{"formula": "sodamide", "sg": "Fddd, #70", "xc": "DFT-HSE06", "theoretical lowest direct bandgap [eV]": 3.43}